Calculated properties

interstitial H near the interface of HfO2 on In-terminated InP(001), 4.5 Å into the InP from interface 2, the lower cation-terminated (001) face of InP against HfO2, bonded to 1 H at charge +1, bonded to 1 In at charge -1; HISS (remark: one site in one model; shallow levels aren't counted; the defect moves or rebonds away from this site; its depth differs with its charge); stable charge across the gap of InP 1 e